amorphous InGaZnO4 surface with OH at an areal density of 6.9 nm⁻², surface O atom (bonded to 2 Ga, and to Zn of the adsorbate; 1.2 Å below the adsorbate-free surface's top heavy atom) beside the adsorbed product of the step O-ZnEt* + H2O → O-Zn(OH)* + C2H6 (earlier: ZnEt2 binds at O-H and loses Et as C2H6), coverage 0.86 per nm² by HSE06 ΔSCF on r2SCAN+rVV10 geometries (remark: its lab check passed, but had no case like this; one small patch, and a learned potential made the glass; the surface is metastable, as it has a lower form; the product may have lower forms) => core-level O 1s binding energy (from the vacuum level of the adsorbate-free surface, calibrated to one measured line) 535.76 eV, core-level O 1s binding-energy shift (relative to the substrate's own line) 1.23 eV
amorphous HfO2 surface with OH at an areal density of 6.7 nm⁻², surface O atom (bonded to H, and to C of the adsorbate; donating an H bond to O; 0.2 Å below the adsorbate-free surface's top heavy atom) beside reacted HCHO (turned into CH3O2 (with OH from the slab, on Hf)), coverage 0.84 per nm² by PBEsol ΔSCF on r2SCAN+rVV10 geometries (remark: its lab check passed, but had no case like this; one small patch, and a learned potential made the glass; other products may be lower) => core-level O 1s binding energy (from the vacuum level of the adsorbate-free surface, calibrated to one measured line) 536.67 eV, core-level O 1s binding-energy shift (relative to the substrate's own line) 2.16 eV
Ir(111), with a quarter layer of O in fcc hollows (2×2), O atom (bonded to H and C, and to Ir of the surface) of intact adsorbed CF3COOH, coverage 0.98 per nm² by PBEsol ΔSCF on r2SCAN+rVV10 geometries (remark: its lab check passed, but had no case like this; at best metastable, as a reacted form is lower; a bond of the surface opens) => core-level O 1s binding energy (from the Fermi level, calibrated to one measured line) 531.56 eV
(101) surface of α-cristobalite SiO2 with a single-silanol density of 4.9 nm⁻², surface O atom (bonded to Si, and to Hf of the adsorbate; 0.3 Å below the adsorbate-free surface's top heavy atom) beside the adsorbed product of the step O-H* + HfBr4 → O-HfBr3* + HBr, coverage 0.61 per nm² by PBEsol ΔSCF on r2SCAN+rVV10 geometries (remark: its lab check passed, but had no case like this; the product may have lower forms) => core-level O 1s binding energy (from the vacuum level of the adsorbate-free surface, calibrated to one measured line) 537.24 eV, core-level O 1s binding-energy shift (relative to the substrate's own line) -0.70 eV
hydroxylated α-Al2O3(0001) slab carrying 15.3 bridging OH groups per square nanometer of surface, O atom (bonded to W) of intact adsorbed WOF4, coverage 0.73 per nm² by r2SCAN ΔSCF on r2SCAN+rVV10 geometries (remark: its lab check passed, but had no case like this; less sure, as electrons probably drifted into a level that the hole pulls down) => core-level O 1s binding energy (from the vacuum level of the adsorbate-free surface, calibrated to one measured line) 536.71 eV, core-level O 1s binding-energy shift (relative to the substrate's own line) 2.47 eV, final-state (screening) part of the O 1s shift (relative to the substrate's own line) -0.52 eV
Ru(0001), with a quarter layer of O in hcp hollows (2×2), surface O atom (bonded to 3 Ru, and to Ru of the adsorbate; 0.2 Å above the adsorbate-free surface's top heavy atom) beside the adsorbed product of the step RuCp2 → Ru(C5H5)* + C5H5*, coverage 0.99 per nm² by r2SCAN ΔSCF on r2SCAN+rVV10 geometries (remark: its lab check passed, but had no case like this; the product may have lower forms) => core-level O 1s binding energy (from the Fermi level, calibrated to one measured line) 530.89 eV
bare Si(100) in the p(2×2) buckled-dimer reconstruction, O atom (bonded to C and Ti, and to Si of the surface; one of 2 alike) of intact adsorbed Ti(OMe)4, coverage 0.85 per nm² by HSE06 ΔSCF on r2SCAN+rVV10 geometries (remark: its lab check passed, but had no case like this) => core-level O 1s binding energy (from the vacuum level of the adsorbate-free surface, calibrated to one measured line) 537.94 eV